Formula	Symmetry	Case	Functional	Result
Cu13Ni2	#2	-	HSE06	density of states within about 0.4 eV of the Fermi level 0.254 states/eV per atom
epsilon-Al8Fe5	-	Fe-site Ru (RuFe) (13-fold site), sublattice concentration 1/10	r2SCAN	density of states within about 0.4 eV of the Fermi level 0.336 states/eV per atom; spin polarisation near the Fermi level -37.70 %; net spin moment of the cell 16.25 μB; largest spin moment on one atom 2.446 μB
Fe3CoNi2Ge3	Amm2	-	HSE06	density of states within about 0.4 eV of the Fermi level 0.268 states/eV per atom; spin polarisation near the Fermi level -4.80 %; largest spin moment on one atom 3.118 μB
In3ZnAg3	#194	-	HSE06	density of states within about 0.4 eV of the Fermi level 0.305 states/eV per atom